[PBE0] double perovskite Sr2LuSbO6 (P2_1/c, No. 14): electronic band gap at the PBE0 level = 6.27 eV
[PBE0] CaAcF5 (P4/mmm): electronic band gap at the PBE0 level = 9.65 eV
[PBE0] MnB2O4 (P21): electronic band gap at the PBE0 level = 6.54 eV
[PBE0] rutile manganese(II) fluoride (P4_2/mnm, No. 136): electronic band gap at the PBE0 level = 5.56 eV [measured: band gap = 9.0 eV (rutile)]
[PBE0] Co3F8 (P-1, No. 2): electronic band gap at the PBE0 level = 2.98 eV
[PBE0] CdZrF6 (Fm-3m): electronic band gap at the PBE0 level = 8.97 eV
[PBE0] Co3(PO4)2(OH)2 (P-1, No. 2): electronic band gap at the PBE0 level = 3.76 eV
[PBE0] Ca2H(BH4)3 (P1, No. 1): electronic band gap at the PBE0 level = 4.69 eV
[PBE0] scacchite (manganese(II) chloride): electronic band gap at the PBE0 level = 5.39 eV
[PBE0] cobalt metaborate (I-4, No. 82): electronic band gap at the PBE0 level = 5.80 eV
[PBE0] AgMnF3 (I4/mcm, No. 140): electronic band gap at the PBE0 level = 3.21 eV
[PBE0] FeSiF6 (P-1): electronic band gap at the PBE0 level = 5.15 eV
[PBE0] V2O3F (Amm2, No. 38): electronic band gap at the PBE0 level = 2.71 eV
[PBE0] manganese orthosilicate (I-42d, No. 122): electronic band gap at the PBE0 level = 4.76 eV
[PBE0] NaFe2F6 (P1, No. 1): electronic band gap at the PBE0 level = 2.44 eV
[PBE0] Cs2NaLaAs2 (Ibam, No. 72): electronic band gap at the PBE0 level = 2.36 eV